gas-phase reaction Hf(CH3O)(MeCp)2(CH3) + Si(NH2)4 → Hf(CH3O)(MeCp)2(NH2) + Si(CH3)(NH2)3, second reactant: a molecular model of an amino group; surface modeled: silicon nitride | ωB97M-V//ωB97X-D3(BJ) (remark: not checked against measurements; another of the model's groups binds in the highest saddle, which may lie too low; part of the path wasn't followed, so the barrier may be higher) | enthalpy of the singlet transition state relative to the separated reactants at 298 K 96.7 kJ/mol
gas-phase reaction VOCl3 + H2O → VOCl2(OH) + HCl | CCSD(T)//PBE0-D3(BJ) (remark: not checked against measurements; the barrier from the reactants' complex may be much higher) | ΔH^‡ at 298 K for one step, referenced to isolated reactants 59.7 kJ/mol
gas-phase reaction ZnH(OEt) → Zn + EtOH | PBE0-D3(BJ) (remark: not checked against measurements) | one-step activation enthalpy at 298 K 252.6 kJ/mol | ΔS‡ (298 K, 1 bar), one step 8 J/(mol K)
gas-phase reaction Sb(OMe)3 → SbH(OMe)2 + HCHO | r2SCAN-D4//PBE0-D3(BJ) (remark: not checked against measurements) | one-step activation enthalpy at 298 K 172.9 kJ/mol
the gas-phase reaction WEt6 + H2O → WEt5(OH) + C2H6 | r2SCAN-D4//PBE0-D3(BJ) (remark: not checked against measurements; the barrier from the reactants' complex may be much higher) | ΔH^‡ at 298 K for one step, referenced to isolated reactants 39.7 kJ/mol
gas-phase reaction MoCl4 + H2 → MoHCl3 + HCl | r2SCAN-D4//PBE0-D3(BJ) (remark: not checked against measurements; oxidative addition wasn't searched) | ΔH^‡ at 298 K for one step, referenced to isolated reactants 120.3 kJ/mol
the gas-phase reaction AlMe2Cl + NH3 → AlMeCl(NH2) + CH4 | ωB97M-V//PBE0-D3(BJ) (remark: not checked against measurements; the barrier from the reactants' complex may be much higher) | ΔH^‡ at 298 K for one step, referenced to isolated reactants 18.5 kJ/mol | activation Gibbs energy ΔG‡ at 298 K and 1 bar for a single step, with separated reactants as the zero of energy 64 kJ/mol | activation Gibbs energy ΔG‡ at 500 K and 1 bar for a single step, with separated reactants as the zero of energy 95 kJ/mol | activation Gibbs energy ΔG‡ at 700 K and 1 bar for a single step, with separated reactants as the zero of energy 124 kJ/mol
gas-phase reaction Ir(EtCp)(cod) + NH3 → Ir(NH2)(cod) + EtCpH, cod: 1,5-cyclooctadiene | PBE0-D3(BJ)//ωB97M-V (remark: not checked against measurements; the saddle lies below the separated products; the barrier from the reactants' complex may be much higher) | ΔH^‡ at 298 K for one step, referenced to isolated reactants 129.7 kJ/mol
gas-phase reaction Ti(iPr)(OMe)3 → TiH(OMe)3 + propene | PBE0-D3(BJ) (remark: not checked against measurements) | one-step activation enthalpy at 298 K 147.6 kJ/mol | ΔS‡ (298 K, 1 bar), one step -18 J/(mol K)
gas-phase reaction Zn(C2H5)(hfac) → ZnH(hfac) + C2H4, hfac: hexafluoroacetylacetonate | CCSD(T)//PBE0-D3(BJ) (remark: the same calculation in ωB97M-V missed its lab check on main-group barriers) | ΔH‡(298 K), single step 193.9 kJ/mol
the gas-phase reaction BHI2 → BI + HI | RPBE//PBE0-D3(BJ) (remark: the same calculation in ωB97M-V missed its lab check on main-group barriers) | ΔH‡(298 K), single step 318.4 kJ/mol
gas-phase reaction Co(MeCp)(chd) + NH3 → Co(NH2)(chd) + MeCpH, chd: 1,3-cyclohexadiene | r2SCAN-D4//PBE0-D3(BJ) (remark: not checked against measurements; the saddle lies below the separated products; the products need a change of spin; the barrier from the reactants' complex may be much higher) | ΔH^‡ at 298 K for one step, referenced to isolated reactants 175.9 kJ/mol
the gas-phase reaction V(NEtMe)4 → V(NHMe)(NEtMe)3 + C2H4 | PBE0-D3(BJ) (remark: not checked against measurements) | one-step activation enthalpy at 298 K 262.8 kJ/mol | ΔS‡ (298 K, 1 bar), one step -5 J/(mol K)
silyl-transfer reaction NbCl5 + SiH4 → Nb(SiH3)Cl4 + HCl in the gas phase | ωB97M-V//ωB97X-D3(BJ) (remark: not checked against measurements) | enthalpy of the singlet transition state relative to the separated reactants at 298 K 122.6 kJ/mol
the gas-phase reaction InMe2Cl + HF → InMeFCl + CH4 | r2SCAN-D4//PBE0-D3(BJ) (remark: not checked against measurements; the barrier from the reactants' complex may be much higher) | ΔH^‡ at 298 K for one step, referenced to isolated reactants 7.9 kJ/mol
gas-phase abstraction Ir(EtCp)(cod) + CH3 → Ir(cyclo[CH2CH2CHCHCH2CHCHCH])(EtCp) + CH4, cod: 1,5-cyclooctadiene | r2SCAN-D4//ωB97X-D3(BJ) (remark: the same calculation in ωB97M-V missed its lab check on activation energies) | H(TS) − H(separated reactants) at 298 K on the doublet (S = 1/2) surface 17.2 kJ/mol
ligand-exchange pathway from SiH2I2 + SiH2Cl2 to SiHClI2 + SiH3Cl in the gas phase | PBE0-D3(BJ)//ωB97X-D3(BJ) (remark: not checked against measurements) | enthalpy of the singlet transition state relative to the separated reactants at 298 K 152.0 kJ/mol
gas-phase ligand-exchange reaction Rh(CH2CHCH2)(CO)2 + SiH3N(CH3)2 → Rh(N(CH3)2)(CO)2 + SiH3CH2CHCH2 | ωB97M-V//ωB97X-D3(BJ) (remark: not checked against measurements; the saddle lies below the separated products) | enthalpy of the singlet transition state relative to the separated reactants at 298 K 122.6 kJ/mol
the gas-phase reaction Ge(NEt2)4 → GeH(NEt2)3 + EtN=CHMe | ωB97M-V//PBE0-D3(BJ) (remark: not checked against measurements) | one-step activation enthalpy at 298 K 292.8 kJ/mol | single-step Gibbs free energy barrier at 298 K and 1 bar 294 kJ/mol | single-step Gibbs free energy barrier at 500 K and 1 bar 295 kJ/mol | single-step Gibbs free energy barrier at 700 K and 1 bar 295 kJ/mol
gas-phase reaction ZnMe(iBu) → ZnHMe + Me2C=CH2 | PBE0-D3(BJ) (remark: not checked against measurements) | one-step activation enthalpy at 298 K 172.5 kJ/mol | ΔS‡ (298 K, 1 bar), one step -10 J/(mol K)
gas-phase reaction Ni(CH2CHCH2)Cp → NiHCp + CH2CCH2 | CCSD(T)//PBE0-D3(BJ) (remark: the same calculation in ωB97M-V missed its lab check on main-group barriers; the saddle lies below the separated products; a large T1 diagnostic; a bond opens before this saddle, over an unknown barrier; the products need a change of spin) | ΔH‡(298 K), single step 144.7 kJ/mol
gas-phase reaction Ti(CH3)2Cp2 → Ti(CH2)Cp2 + CH4 | r2SCAN-D4//PBE0-D3(BJ) (remark: the same calculation in ωB97M-V missed its lab check on main-group barriers) | ΔH‡(298 K), single step 119.0 kJ/mol
the gas-phase reaction Hf(OMe)4 → HfH(OMe)3 + HCHO | r2SCAN-D4//PBE0-D3(BJ) (remark: not checked against measurements; the saddle lies below the separated products) | one-step activation enthalpy at 298 K 231.5 kJ/mol
gas-phase reaction GaCp + H2O → Ga(OH) + CpH | ωB97M-V//PBE0-D3(BJ) (remark: not checked against measurements; the barrier from the reactants' complex may be much higher) | ΔH^‡ at 298 K for one step, referenced to isolated reactants 75.3 kJ/mol | activation Gibbs energy ΔG‡ at 298 K and 1 bar for a single step, with separated reactants as the zero of energy 114 kJ/mol | activation Gibbs energy ΔG‡ at 500 K and 1 bar for a single step, with separated reactants as the zero of energy 141 kJ/mol | activation Gibbs energy ΔG‡ at 700 K and 1 bar for a single step, with separated reactants as the zero of energy 168 kJ/mol